crystal  space group  system  functional  result
Zn2GaPN4  I-42m  -  HSE06 hybrid DFT  smallest HSE06 direct gap between the first and second conduction bands near the band edge (up to 5 eV) 1.26 eV
SbTeI  C2/m  carriers: electrons  HSE06 hybrid DFT  smallest HSE06 direct gap between the first and second conduction bands near the band edge (up to 5 eV) 0.87 eV; HSE06-calculated limited DOS effective mass of electrons 0.57 m_0
ZnGe2Se  R3m  -  HSE06 hybrid DFT  smallest HSE06 direct gap between the first and second conduction bands near the band edge (up to 5 eV) 1.00 eV
Zr3W3Sb4Te10  R3m  carriers: electrons  HSE06 hybrid DFT  smallest HSE06 direct gap between the first and second conduction bands near the band edge (up to 5 eV) 0.08 eV; HSE06-calculated limited DOS effective mass of electrons 0.85 m_0
ZnGa2SnP4  I-42m  -  HSE06 hybrid DFT  smallest HSE06 direct gap between the first and second conduction bands near the band edge (up to 5 eV) 0.03 eV
Hf2TiS6  C2/m  carriers: electrons  HSE06 hybrid DFT  smallest HSE06 direct gap between the first and second conduction bands near the band edge (up to 5 eV) 0.37 eV; HSE06-calculated limited DOS effective mass of electrons 1.17 m_0
MnSiB  I4mm  -  HSE06 hybrid DFT  smallest HSE06 direct gap between the first and second conduction bands near the band edge (up to 5 eV) 1.08 eV
Si8BC8P  P3m1  carriers: electrons  HSE06 hybrid DFT  smallest HSE06 direct gap between the first and second conduction bands near the band edge (up to 5 eV) 0.40 eV
α-As2Se3  -  carriers: electrons  HSE06 hybrid DFT  smallest HSE06 direct gap between the first and second conduction bands near the band edge (up to 5 eV) 0.04 eV
Sr4As2O  I4/mmm  -  HSE06 hybrid DFT  smallest HSE06 direct gap between the first and second conduction bands near the band edge (up to 5 eV) 0.62 eV; HSE06 DOS effective mass m*d (electron or hole, whichever is larger) 1.31 m_0
InSiPSe  P6_3mc  -  HSE06 hybrid DFT  smallest HSE06 direct gap between the first and second conduction bands near the band edge (up to 5 eV) 0.00 eV; HSE06-calculated limited DOS effective mass of electrons 2.25 m_0
Sb2SeS2  Pnma  carriers: electrons  HSE06 hybrid DFT  smallest HSE06 direct gap between the first and second conduction bands near the band edge (up to 5 eV) 0.00 eV; HSE06-calculated limited DOS effective mass of electrons 0.94 m_0